Simulation summary

Crystal; Case; Functional; Remark; Result
free-standing (001) slab of monoclinic (P21/c) Hf0.5Zr0.5O2 with 6 cation layers; alternating Hf/Zr layers, coverage of 2 HCl per 27 Å² surface cell on each side; r²SCAN+rVV10; "not checked against measurements; sensitive to the arrangement of H; the k-mesh can miss a band edge"; "electron affinity (EA) from the bulk conduction band minimum, higher-vacuum-level face 4.73 eV; depth of the bulk conduction band minimum below vacuum on the lower-vacuum-level side 4.56 eV"
substrate-free HfO2 film 6 cation layers thick, cut parallel to the (112) plane of the tetragonal P42/nmc crystal; Miller indices referred to a 3.6 × 3.6 × 5.2 Å cell, clean surface, symmetry-constrained; r²SCAN+rVV10; "not checked against measurements; keeps its phase only while its symmetry is held; the k-mesh can miss a band edge"; mean electron affinity χ of the two faces, referenced to the bulk conduction band minimum 1.17 eV
free-standing (-101) slab of monoclinic (P21/c) ZrO2 with 8 cation layers; O → NH substitution, 1 per 35 Å² on each side; one-shot HSE06 on r²SCAN+rVV10 orbitals and geometries; "not checked against measurements; sensitive to the arrangement of H; the k-mesh can miss a band edge"; mean electron affinity χ of the two faces, referenced to the bulk conduction band minimum 1.74 eV